DFT results

Calculations on orthorhombic Au3Ba2Ga (No. 69) with r2SCAN yield an average Bader volume per Ba atom of 27.1 Å^3, an average Bader volume per Au atom of 31.1 Å^3 and an average Bader volume per Ga atom of 22.8 Å^3.
Calculations on tetragonal CaIn5Ru (No. 123) with r2SCAN yield an average Bader volume per Ca atom of 14.1 Å^3, an average Bader volume per Ru atom of 22.1 Å^3 and an average Bader volume per In atom of 25.4 Å^3.
With r²SCAN+U, we obtain for orthorhombic CsNpO6Sb (No. 74) an average Bader volume per Cs atom of 38.3 Å^3, an average Bader volume per Np atom of 13.9 Å^3, an average Bader volume per Sb atom of 8.9 Å^3 and an average Bader volume per O atom of 15.4 Å^3.
Calculations on monoclinic CoGe3Hf3 (No. 12) with r2SCAN yield an average Bader volume per Hf atom of 14.7 Å^3, an average Bader volume per Co atom of 14.4 Å^3 and an average Bader volume per Ge atom of 19.8 Å^3.
Calculations on monoclinic FFeO (No. 4) with r²SCAN+U yield an average Bader volume per Fe atom of 7.7 Å^3, an average Bader volume per O atom of 13.1 Å^3 and an average Bader volume per F atom of 12.4 Å^3.
Calculations on trigonal Cl6NaTlZr (No. 163) with r²SCAN+rVV10 yield an average Bader volume per Na atom of 9.1 Å^3, an average Bader volume per Tl atom of 32.4 Å^3, an average Bader volume per Zr atom of 11.7 Å^3 and an average Bader volume per Cl atom of 34.3 Å^3.
Calculations on monoclinic O7Ti4 (No. 12) with r²SCAN+U yield an average Bader volume per Ti atom of 8.2 Å^3 and an average Bader volume per O atom of 15.2 Å^3.
Calculations on tetragonal ordered Zr2.5Ti0.5Zn2 (No. 123) with r2SCAN yield an average Bader volume per Zr atom of 18.2 Å^3, an average Bader volume per Ti atom of 16.9 Å^3 and an average Bader volume per Zn atom of 20.2 Å^3.
Calculations on rhombohedral Ca2LaZn9 (No. 166) with r2SCAN yield an average Bader volume per Ca atom of 14.2 Å^3, an average Bader volume per La atom of 23.3 Å^3 and an average Bader volume per Zn atom of 19.1 Å^3.
With r2SCAN, we obtain for cubic F8MgRb6 (No. 225) an average Bader volume per Rb atom of 25.5 Å^3, an average Bader volume per Mg atom of 4.7 Å^3 and an average Bader volume per F atom of 17.0 Å^3.
With r2SCAN, we obtain for orthorhombic Co2MnY2 (No. 71) an average Bader volume per Y atom of 16.3 Å^3, an average Bader volume per Mn atom of 19.2 Å^3 and an average Bader volume per Co atom of 21.1 Å^3.
With r2SCAN, we obtain for BeS (P42/mnm) an average Bader volume per Be atom of 2.0 Å^3 and an average Bader volume per S atom of 28.2 Å^3.